Computed values

Calculations on ordered AgGa$_{0.5}$Al$_{0.5}$ in R3m with DFT-r2SCAN yield an imaginary dielectric function ε$_2$ (interband only) at 3 eV of 9.1 and an imaginary dielectric function ε$_2$ (interband only) at 5 eV of 2.9.
Calculations on BaGaSn in P63/mmc with DFT-r2SCAN yield an imaginary dielectric function ε$_2$ (interband only) at 0.5 eV of 23, an imaginary dielectric function ε$_2$ (interband only) at 0.75 eV of 16, an imaginary dielectric function ε$_2$ (interband only) at 1 eV of 15, an imaginary dielectric function ε$_2$ (interband only) at 1.25 eV of 14, an imaginary dielectric function ε$_2$ (interband only) at 1.5 eV of 15 and an imaginary dielectric function ε$_2$ (interband only) at 2 eV of 20.
Calculations on CaAu$_5$ in F-43m with DFT-r2SCAN yield an imaginary dielectric function ε$_2$ (interband only) at 3 eV of 8.9 and an imaginary dielectric function ε$_2$ (interband only) at 5 eV of 4.2.
With DFT-r2SCAN, we obtain for LaGa$_3$Ge in Cmcm an imaginary dielectric function ε$_2$ (interband only) at 3 eV of 19 and an imaginary dielectric function ε$_2$ (interband only) at 5 eV of 7.0.
Calculations on MgIr$_2$Ga$_3$ in Cmmm with DFT-r2SCAN yield an imaginary dielectric function ε$_2$ (interband only) at 0.5 eV of 46, an imaginary dielectric function ε$_2$ (interband only) at 0.75 eV of 17, an imaginary dielectric function ε$_2$ (interband only) at 1 eV of 9.0, an imaginary dielectric function ε$_2$ (interband only) at 1.25 eV of 6.3, an imaginary dielectric function ε$_2$ (interband only) at 1.5 eV of 5.5 and an imaginary dielectric function ε$_2$ (interband only) at 2 eV of 4.6.
Calculations on Sr$_4$Mg$_3$Rh$_2$ in C2/m with DFT-r2SCAN yield an imaginary dielectric function ε$_2$ (interband only) at 0.5 eV of 65, an imaginary dielectric function ε$_2$ (interband only) at 0.75 eV of 37, an imaginary dielectric function ε$_2$ (interband only) at 1 eV of 23, an imaginary dielectric function ε$_2$ (interband only) at 1.25 eV of 21, an imaginary dielectric function ε$_2$ (interband only) at 1.5 eV of 14 and an imaginary dielectric function ε$_2$ (interband only) at 2 eV of 8.7.
Calculations on Ca$_3$Ir$_2$Ge$_3$ in Cmcm with DFT-r2SCAN yield an imaginary dielectric function ε$_2$ (interband only) at 0.5 eV of 67, an imaginary dielectric function ε$_2$ (interband only) at 0.75 eV of 40, an imaginary dielectric function ε$_2$ (interband only) at 1 eV of 27, an imaginary dielectric function ε$_2$ (interband only) at 1.25 eV of 17, an imaginary dielectric function ε$_2$ (interband only) at 1.5 eV of 13 and an imaginary dielectric function ε$_2$ (interband only) at 2 eV of 13.
With DFT-r2SCAN, we obtain for SrRu$_2$Ge$_2$B in P4/mmm an imaginary dielectric function ε$_2$ (interband only) at 0.5 eV of 2.9, an imaginary dielectric function ε$_2$ (interband only) at 0.75 eV of 12, an imaginary dielectric function ε$_2$ (interband only) at 1 eV of 13, an imaginary dielectric function ε$_2$ (interband only) at 1.25 eV of 30, an imaginary dielectric function ε$_2$ (interband only) at 1.5 eV of 21 and an imaginary dielectric function ε$_2$ (interband only) at 2 eV of 13.
Calculations on Ca$_3$Ga$_4$Si$_2$ in C2/m with DFT-r2SCAN yield an imaginary dielectric function ε$_2$ (interband only) at 0.5 eV of 45, an imaginary dielectric function ε$_2$ (interband only) at 0.75 eV of 48, an imaginary dielectric function ε$_2$ (interband only) at 1 eV of 22, an imaginary dielectric function ε$_2$ (interband only) at 1.25 eV of 21, an imaginary dielectric function ε$_2$ (interband only) at 1.5 eV of 17 and an imaginary dielectric function ε$_2$ (interband only) at 2 eV of 17.
Calculations on CaRh$_6$Ge$_3$Sb in P-6m2 with DFT-r2SCAN yield an imaginary dielectric function ε$_2$ (interband only) at 3 eV of 12 and an imaginary dielectric function ε$_2$ (interband only) at 5 eV of 8.0.
With DFT-r2SCAN, we obtain for ZrTiSbP in P63mc an imaginary dielectric function ε$_2$ (interband only) at 3 eV of 21 and an imaginary dielectric function ε$_2$ (interband only) at 5 eV of 9.0.
Calculations on Ru$_2$B$_3$ in P6$_3$/mmc with DFT-r2SCAN yield an imaginary dielectric function ε$_2$ (interband only) at 0.5 eV of 15, an imaginary dielectric function ε$_2$ (interband only) at 0.75 eV of 12, an imaginary dielectric function ε$_2$ (interband only) at 1 eV of 9.7, an imaginary dielectric function ε$_2$ (interband only) at 1.25 eV of 16, an imaginary dielectric function ε$_2$ (interband only) at 1.5 eV of 16 and an imaginary dielectric function ε$_2$ (interband only) at 2 eV of 11.
Calculations on Y2Rh3Au in R-3m with DFT-r2SCAN yield an imaginary dielectric function ε$_2$ (interband only) at 3 eV of 14 and an imaginary dielectric function ε$_2$ (interband only) at 5 eV of 6.8.
Calculations on SrNi$_2$BiSb in P2$_1$/m with DFT-r2SCAN yield an imaginary dielectric function ε$_2$ (interband only) at 3 eV of 11 and an imaginary dielectric function ε$_2$ (interband only) at 5 eV of 6.1.
With DFT-r2SCAN, we obtain for ZrPdCuSi$_2$ in I-4m2 an imaginary dielectric function ε$_2$ (interband only) at 0.5 eV of 79, an imaginary dielectric function ε$_2$ (interband only) at 0.75 eV of 37, an imaginary dielectric function ε$_2$ (interband only) at 1 eV of 19, an imaginary dielectric function ε$_2$ (interband only) at 1.25 eV of 17, an imaginary dielectric function ε$_2$ (interband only) at 1.5 eV of 18 and an imaginary dielectric function ε$_2$ (interband only) at 2 eV of 21.
With DFT-r2SCAN, we obtain for Sc$_2$ZrNi$_4$Ge$_2$Si$_2$ in Immm an imaginary dielectric function ε$_2$ (interband only) at 0.5 eV of 32, an imaginary dielectric function ε$_2$ (interband only) at 0.75 eV of 21, an imaginary dielectric function ε$_2$ (interband only) at 1 eV of 29, an imaginary dielectric function ε$_2$ (interband only) at 1.25 eV of 28, an imaginary dielectric function ε$_2$ (interband only) at 1.5 eV of 23 and an imaginary dielectric function ε$_2$ (interband only) at 2 eV of 18.